{"compound": "reconstructed bare monoclinic HfO2(001) with O then replaced by S at 8.5 per nm²", "system": "recoil ejection of HfS4 from the surface, HfS4 kicked as a unit along the outward surface normal, shared ligands included, bound by 2 Hf-O and 7 S-Hf bonds, Hf 1.38 Å below the topmost atom, 1.06 nm² supercell, T = 0 K", "method": "r2SCAN", "mean Bader charge ⟨q_O⟩ of its bonding partners before the recoil [e]": -1.33}
{"compound": "a-InGaZnO (In:Ga:Zn = 1:3:6)", "system": "O atom (bonded to 2 Ga and 1 Zn; 2.90 Å from the defect) at an O vacancy holding two H (charge +2; as one H on metal and a hydroxyl; the missing O was bonded to 2 Ga and 1 Zn; nearest metals Ga at 1.8 Å, Ga at 1.9 Å, Zn at 2.6 Å, Zn at 3.2 Å and Ga at 3.4 Å)", "method": "r2SCAN", "remark": "not checked against measurements; a learned potential made the glass; without the cell's charged background, about 0.2 eV higher per unit of positive charge; with the core hole its sign may differ", "initial-state O 1s core-level binding energy shift relative to the O average in the defect-free film [eV]": 0.00, "initial-state O 1s core-level binding energy shift relative to the same atom in the defect-free structure [eV]": 0.08}
{"compound": "polar orthorhombic (Pca21) ZrO2 with Zn on 3.12% of the cation sites and compensating vacancies on 1.56% of the O sites", "system": "(111) film at +2% biaxial strain, one quasi-random Zr31ZnO63 cell, uniform polarization reversal with oxygen crossing the cation planes, through Pbcm", "method": "PBEsol", "remark": "the same calculation in r2SCAN+rVV10 missed its lab check; real films switch at far lower fields", "intrinsic coercive field for forward switching, from the steepest slope of the energy path [MV/cm]": 14.7, "intrinsic coercive field for backward switching, from the steepest slope of the energy path [MV/cm]": 14.0}
{"compound": "α-cristobalite SiO2(101) surface with 4.9 single silanol groups/nm²", "system": "reaction O-InMe2* + H2Se → O-InMe(SeH)* + CH4 (co-reactant's ligand exchange; following O-H* + InMe3 → O-InMe2* + CH4; the grafted In is bonded to one O and one OH of the surface), 1.63 nm² supercell", "method": "rev-vdW-DF2//r2SCAN+rVV10", "remark": "not checked against measurements", "energy change on reactant adsorption (adsorbed minus separated) [eV]": -0.41, "reaction energy with reactants and products at infinite separation [eV]": -1.32, "energy of the separated products relative to the separated reactants for the best site identified [eV]": -1.44, "energy of the adsorbed products relative to the separated reactants, prior to desorption [eV]": -1.44, "gaseous product desorption energy [eV]": 0.11}
{"compound": "Zn4SeS3", "space_group": "P-43m", "system": "Br on S's site, an ordered alloy", "method": "HSE06", "remark": "this method missed its lab check", "most positive thermodynamically stable charge state [e]": 1, "minimum stable charge q_min [e]": 0.00}
{"compound": "amorphous InGaZnO4 of low density (5.24 g/cm³)", "system": "O atom (neighbours Ga at 1.85 Å (which has 4 O), Ga at 1.93 Å (5 O), Zn at 2.12 Å (4 O), In at 2.25 Å (6 O); 3.6 Å from the defect) at an O vacancy (charge 0; the missing O was bonded to 2 In and 1 Ga; nearest metals In at 1.7 Å, In at 1.8 Å, Ga at 2.2 Å, Ga at 2.9 Å and In at 3.4 Å), 1 eV broadening, energy scale calibrated to ZnO's measured peak", "method": "LAK with a full core hole on r2SCAN geometries", "remark": "such values missed their lab check; a learned potential made the glass", "leading-edge position of the O K-edge XAS at σ_abs = 0.25 Mb [eV]": 532.19, "center of gravity of the O K-edge absorption from 528 to 548 eV [eV]": 538.78, "1st peak energy in O K-XANES (of 3 peaks) [eV]": 533.8, "hν at the 2nd of 3 O K-edge absorption maxima [eV]": 537.9, "O K-edge absorption peak energy (3rd of 3 peaks) [eV]": 540.6}
{"compound": "ferroelectric t-PbTiO3(001) (P4mm) between (001)-oriented copper plates with no voltage across them", "system": "single-domain slab of 16 cation layers, bottom plane TiO2, top plane PbO, fcc Cu constrained to the slab's in-plane lattice, abrupt contacts, initially downward polarization spontaneously reversed to upward", "method": "LDA on r2SCAN+rVV10 geometries", "remark": "not checked against measurements; the electrode is strained by up to 8.7%; a band edge is near the Fermi level in r2SCAN+rVV10, so carriers may spill into the film", "out-of-plane electric field in the film (negative when opposite to the polarization) [MV/cm]": -2.1}
{"compound": "indium gallium oxide (amorphous, 2 In per 1 Ga)", "system": "O atom (bonded to 2 In and 2 Ga; 3.29 Å from the defect) at an O vacancy (charge 0; the missing O was bonded to 3 In; nearest metals In at 1.7 Å, In at 2.0 Å, In at 2.2 Å, In at 3.2 Å and In at 3.3 Å)", "method": "LAK on r2SCAN geometries", "remark": "such values missed their lab check; a learned potential made the glass; the sign means little, as η is near 1", "¹⁷O QCC (C_Q) [MHz]": -3.92}
{"compound": "a Si vacancy near the interface of SiO2 on the polar faces of 4H-SiC (model 4)", "system": "6.4 Å into the 4H-SiC from interface 2, the C face, (000-1), of 4H-SiC against SiO2, at a site bonded to 4 C, Fermi level at the VBM of 4H-SiC, against Si", "method": "r2SCAN", "remark": "one site in one model; the defect moves or rebonds away from this site; a broken-symmetry spin state; not checked against measurements", "formation energy of the defect with charge q = 0 [eV]": 7.31}
{"compound": "ditantalum nitride (Ta2N)", "space_group": "#162", "system": "V_Ta–P complex", "method": "RPBE on rescaled r2SCAN geometries", "remark": "not checked against measurements; the lowest interstitial has a host atom off its site, which may take a high barrier to reach; in the undisturbed crystal it would dissolve less, bind to vacancies more strongly and perhaps move faster", "log₁₀(N_vac/N_host) for a trapped P fraction of 0.5 at T = 100 °C": -31.3, "log₁₀(N_vac/N_host) for a trapped P fraction of 0.5 at T = 400 °C": -17.6, "log₁₀(N_vac/N_host) for a trapped P fraction of 0.5 at T = 800 °C": -11.2}
{"compound": "isolated S adatom on the clean, W-terminated WC(0001) surface", "method": "RPBE", "remark": "not checked against measurements", "adsorption energy referenced to the isolated gas-phase atom (negative if bound) [eV]": -6.049}
{"compound": "amorphous In-Ga-Zn oxide (In:Ga:Zn = 1:1:4)", "system": "O atom (bonded to 1 In and 3 Zn; 3.90 Å from the defect) at an O vacancy with one H 3.6 Å away (charge -1; as H on metal; the missing O was bonded to 2 In and 2 Zn; the metals nearest to the vacant site are In at 1.8 Å, In at 2.1 Å, Zn at 2.3 Å, Zn at 2.4 Å and In at 3.5 Å)", "method": "r2SCAN", "remark": "such values missed their lab check; a learned potential made the glass; it may ionize in a larger cell; metals trap two of the electrons, and in HSE06 such forms are almost never as stable as charge +1", "¹⁷O QCC (C_Q) [MHz]": 2.28, "quadrupolar asymmetry parameter ηQ": 0.26}